1. α-quartz SiO2 in P3221, Al on Si's site next to Zr on Si's site, in its lowest form at each charge: DD-r²SCAN (remark: not checked against measurements) V_rel (q = 0) 26.2 Å^3
2. corundum (Al₂O₃), Cl-for-O substitution next to a Si-for-Al substitution (Cl_O–Si_Al), lowest formation energy configuration for each q: DD-r²SCAN (remark: not checked against measurements) relaxation volume at charge -1, Fermi level at the top of the valence band 22.1 Å^3, V_rel (q = -1, EF = CBM) 14.1 Å^3
3. 4H-SiC, vanadium-for-Si substitution next to a vacancy on the C sublattice, lowest formation energy configuration for each q: r²SCAN (remark: the spin is unsure; not checked against measurements) V_rel (q = 0) -1.0 Å^3, biaxial strain coefficient of the formation energy, (001) plane, tensile strain positive, charge state q = 0 -86 meV/%, rate of change of the formation energy with uniaxial-stress tensile strain along [100], q = 0, lowest value over orientations -63 meV/%, dE_f/dε for uniaxial stress ∥ [100] (ε > 0 in tension, q = 0, max. over orientations) 23 meV/%
4. wurtzite AlN in P63mc, S on N's site next to a vacancy of Al, in its lowest form at each charge: r²SCAN (remark: not checked against measurements) V_rel (q = 0) 10.7 Å^3, biaxial strain coefficient of the formation energy, (001) plane, tensile strain positive, charge state q = 0 -157 meV/%, rate of change of the formation energy with uniaxial-stress tensile strain along [100], q = 0, lowest value over orientations -79 meV/%, dE_f/dε for uniaxial stress ∥ [100] (ε > 0 in tension, q = 0, max. over orientations) -44 meV/%
5. monoclinic HfO2 in P21/c, Mg on Hf's site next to Ti on Hf's site, in its lowest form at each charge: HSE (remark: not checked against measurements) relaxation volume at charge -2, Fermi level at the top of the valence band -2.9 Å^3, V_rel (q = -2, EF = CBM) -3.0 Å^3, change in formation energy per unit tensile biaxial strain in the (001) plane for charge state -2 with the Fermi level at the valence band maximum 43 meV/%, formation energy strain slope, uniaxial tension ∥ [100], q = -2, EF − E_VBM = 0 -56 meV/%
6. monoclinic ZrO2 in P21/c, Mg on Zr's site next to Ti on Zr's site, in its lowest form at each charge: DD-r²SCAN (remark: the pair may not be bound; not checked against measurements) relaxation volume at charge -3, Fermi level at the top of the valence band 2.0 Å^3, V_rel (q = -3, EF = CBM) 1.1 Å^3
7. GaN, Fe-for-Ga substitution next to a vacancy on the N sublattice (Fe_Ga–V_N), lowest formation energy configuration for each q: HSE (remark: not checked against measurements) relaxation volume at charge +1, Fermi level at the top of the valence band -0.4 Å^3, V_rel (q = +1, EF = CBM) 5.7 Å^3, change in formation energy per unit tensile biaxial strain in the (001) plane for charge state +1 with the Fermi level at the valence band maximum -23 meV/%, lowest slope of formation energy vs. tensile strain among defect orientations, uniaxial stress along [100], charge +1, Fermi level at the valence band maximum -10 meV/%, upper limit over orientations of the formation energy vs. tensile strain slope, uniaxial stress along [100], charge +1, Fermi energy at the valence band edge -3 meV/%
8. alpha-quartz GeO₂ in P3₁21, no. 152, interstitial Cl (Clᵢ), in the lowest-lying minimum on its diffusion path: GGA-PBEsol (remark: not checked against measurements) relaxation volume at charge +1, Fermi level at the top of the valence band 18.0 Å^3, V_rel (q = +1, EF = CBM) 23.0 Å^3